crystal, space group, case, theory, remark, result
Si, Fd-3m, "substitutional Sb on the Si site at the core of a vacancy-type Frank partial, Burgers vector 1/3⟨111⟩, line along ⟨110⟩, fault plane (111), core structure: 5/7 ring, with every atom fourfold, one defect per 15.4 Å of line", HSE06 on r²SCAN geometries, the same calculation in r2SCAN missed its lab check, "binding energy to the dislocation (positive if they attract, Fermi level 0.17 eV above the valence band) 0.46 eV; binding energy to the dislocation (positive if they attract, Fermi level 0.92 eV above the valence band) 0.47 eV"
SiC, P63mc, "interstitial O at the C core of the Frank partial of vacancy type, 4H polytype, Burgers vector 1/4[0001], line along ⟨11-20⟩, fault plane (0001), lowest core structure found, one defect per 12.3 Å of line", dielectric-dependent r²SCAN hybrid on r²SCAN geometries, "the same calculation in r2SCAN missed its lab check in Si; the clean core has a lower form, which was corrected for", "binding energy to the dislocation (positive if they attract, Fermi level at mid-gap, charge +1 at the core and 0 in the bulk) 4.36 eV"
GaAs, F-43m, "interstitial O at the Ga core of the perfect 60° dislocation, Burgers vector 1/2⟨110⟩, line along ⟨110⟩, glide plane (111), core structure: glide set, with a 5/7 ring and a single period, one defect per 16.0 Å of line", r2SCAN, this method missed its lab check in Si, "binding energy to the dislocation (positive if they attract, Fermi level 0.16 eV above the valence band) 2.30 eV; binding energy to the dislocation (positive if they attract, Fermi level 0.72 eV above the valence band) 2.30 eV"